First-principles data

- La4GaSb [C2/c]: MACE-MPA-0 (machine-learned potential) GH 16.00 GPa, E_VRH 41.42 GPa, Voigt-Reuss-Hill Poisson ratio ν_VRH 0.294, longitudinal wave velocity of the polycrystalline aggregate 2.875 km s⁻¹, transverse elastic wave velocity in the polycrystal 1.552 km s⁻¹, elastic Debye temperature θD 164.0 K
- Ca4AuAgN2 [Amm2]: GGA-PBEsol GH 35.80 GPa, E_VRH 90.04 GPa, Voigt-Reuss-Hill Poisson ratio ν_VRH 0.258, longitudinal wave velocity of the polycrystalline aggregate 4.553 km s⁻¹, transverse elastic wave velocity in the polycrystal 2.601 km s⁻¹, elastic Debye temperature θD 320.6 K